Calculated properties

HISS predicts that La2HfZrN2O4 (C2) (remark: doubtful: it includes the strain energy of another functional's geometry) has a mixing energy relative to LaHfNO₂ and LaZrNO₂ in the I212121 structure of -0.033 meV atom⁻¹.